Computed values

We ran MVS on a slab cut parallel to the (111) plane of Ga1 Mg3 (thickness ~12 Å, Al replacing the outermost Ga atoms) (remark: doubtful: the run may have ended in a false, metastable or unconverged electronic or spin state) and found that its work function Φ is 3.84 eV.
When the Cu_Ag defect in Ag2 Al3 Sr1 (space group P6/mmm) (on 1 of 12 sublattice sites) is calculated with PET-OMat-S (machine-learned potential), the substitution energy E_sub is 0.05 eV.
We ran r²SCAN on Ba1 Be1 H1 P1 (space group P3m1) and found that its theoretical largest gap near E_F is 1.779 eV and its theoretical highest occupied to lowest unoccupied eigenvalue gap is 1.779 eV.
When a (010) slab of Bi2 Fe1 Hf1 O6 (space group P2_1/c) (d_slab = 12.0 Å) is calculated with TM (remark: doubtful: it includes the strain energy of another functional's geometry), the γ_surf is 1.01 J/m^2.
When the neutral N_i defect in Au6 Si1 (space group P4/mmm) (silicon-rich, 28 atoms/cell) is calculated with HSE06 (remark: doubtful: it includes the strain energy of another functional's geometry), the E_form is 2.59 eV.
When the As_Se defect (site 2 of 2) in Cd2 Hg3 S3 Se2 (space group Imm2) (on 1 of 6 sublattice sites) is calculated with PET-OMat-S+D3(BJ) (machine-learned potential), the substitution energy E_sub is 1.53 eV.
We ran GGA-PBEsol on As2 Ba1 Ge1 (space group I-42d) and found that its B_0 is 43 GPa.
We ran r²SCAN+SOC on a (100) slab of B1 Hf1 (space group Cmcm) (d_slab = 10.5 Å) (remark: doubtful: it includes the strain energy of another functional's geometry) and found that its γ_surf is 3.04 J/m^2.
We ran r²SCAN on the neutral v_Mn defect in Ir1 Mn3 Nb2 (space group P6_3/mmc) (calculated in a cell of 36 atoms) (remark: doubtful: the moment doesn't fit the electron count, so bands are partly filled on this k-mesh) and found that its theoretical highest occupied to lowest unoccupied eigenvalue gap is 0.000 eV.
We ran HSE03 on the (11-20) surface of GaAlAsSb (space group R3m) (6.3 Å film) and found that its theoretical band gap is 0.58 eV.
When Ga2 Mn2 Si1 (space group P-3m1) is calculated with HSE06, the theoretical band gap is 0.00 eV.
We ran PET-MAD-S 1.6 (machine-learned potential) on Hg3 S1 Te2 (space group Imm2) and found that its enthalpy of formation is -0.20 eV per atom.
When a slab cut parallel to the (0001) plane of Al2 O1 Ti6 (thickness ≈ 9 Å, indices referred to the ordered cell, Zr substituted for the outermost Ti) is calculated with GGA-PBEsol, the average distance from each atom to its closest neighbor is 2.277 angstrom, the vertical distance between the top and bottom atoms is 7.429 angstrom and the distance from a substituted site to the nearest host atom in the film is 2.227 angstrom.
When Al2 O1 Zr3 (space group P4_132) is calculated with BLYP, the near-Fermi-level density of states (DOS, window half-width ≈ 0.4 eV) is 0.517 states/eV per atom.
We ran r²SCAN on Cl substituting for Te (site 2 of 2) in Pd13Te3 (space group Fd-3m) (1 in 6) and found that its near-Fermi-level density of states (DOS, window half-width ≈ 0.4 eV) is 0.592 states/eV per atom.
We ran mBEEF on the La_W defect in wolframite-type MgWO4 (on 1 of 8 sublattice sites) (remark: doubtful: it includes the strain energy of another functional's geometry) and found that its substitution energy E_sub is 4.13 eV.
We ran GGA-PBEsol on a (100) slab of Ga1 Hf2 In4 (space group P4/mbm) (d_slab = 10.0 Å) and found that its work function Φ is 3.90 eV.
We ran TM on a neutral Ti-on-W antisite (next to 4 Ti and 4 W) in Ti3W5 (space group C2/m) (24-atom cell, W-rich) (remark: doubtful: it includes the strain energy of another functional's geometry) and found that its E_form is 0.27 eV.
We ran GGA-PBEsol on Li substituting for Mg (site 3 of 3) in Mg5Y3 (space group Cmmm) (1 in 20) and found that its substitution energy E_sub is 0.42 eV.
When Pt5 S3 Se6 Te1 (space group P3m1) is calculated with HISS, the near-Fermi-level density of states (DOS, window half-width ≈ 0.4 eV) is 0.163 states/eV per atom.
We ran r²SCAN on a (101) slab of Mg2 Sc1 Y3 (space group P4/mmm) (d_slab = 3.5 Å) and found that its work function Φ is 3.13 eV.
We ran r²SCAN+D3(BJ)-ATM on the In_Ga defect (site 1 of 2) in Al1 As3 B1 Ga1 (space group Pm) (on 1 of 4 sublattice sites) and found that its theoretical largest gap near E_F is 0.658 eV and its theoretical highest occupied to lowest unoccupied eigenvalue gap is 0.658 eV.
We ran r²SCAN+SOC on the (010) surface of Ba2ThCu2S5 (space group C2/m) (8.1 Å film) (remark: doubtful: it includes the strain energy of another functional's geometry) and found that its γ_surf is 0.77 J/m^2.
We ran GGA-PBEsol on a (100) slab of Au1 In1 Pd3 (space group Cmcm) (d_slab = 4.6 Å) (remark: doubtful) and found that its near-Fermi-level density of states (DOS, window half-width ≈ 0.2 eV) is 0.845 states/eV per atom.